DFT results

AuZn5 in P-62m, (10-10) surface, 16.5 Å film by PBEsol → work function Φ 3.86 eV
(010)-oriented AgAlCu surface in #11, 6.6 Å slab by MACE-MPA-0 (machine-learned potential) → γ_surf 0.83 J m⁻²
Ga4Ni3Y2Zn in #115, point defect V(Ni)^{×} (5-fold site), 30-atom supercell, referenced to the pure elements by LDA (remark: doubtful: it includes the strain energy of another functional's geometry) → formation energy E_f 1.19 eV
O6PtRa2Sc in #225 by MGGAC → density of states within about 0.4 eV of the Fermi energy 0.581 states/eV per atom
Ga2InN5Sc2 in #12 by PBEsol → K0 205 GPa
BaCaZnIn in F-43m, (110) surface, 13.9 Å film by PET-OMat-S (machine-learned potential) → γ_surf 0.39 J m⁻²
S3Sn2Te in #156, point defect V(S)^{×} (site 4 of 6), 48-atom supercell, referenced to the pure elements by HSE06+D3(BJ) (remark: doubtful: it includes the strain energy of another functional's geometry) → formation energy E_f 2.15 eV
C7Ge in #8 by AM05 → directional harmonic mean hole mass ⟨1/mh*⟩⁻¹ 0.536 m₀